Computed values

near-interface V_O, amorphous HfO2 on 1L WS2, 5.1 Å deep in the a-HfO2 layer measured from interface 2, bonded to 3 Hf by HISS (remark: one site in one model; one charge is only metastable; the defect moves or rebonds away from this site; not converged with the cell's size; a lower structure may be missing; the same calculation in HSE06 missed its lab check) -> ε(+2/+1) − E_VBM (monolayer WS2) 5.49 eV, ε(+2/0) − E_VBM (monolayer WS2) 4.00 eV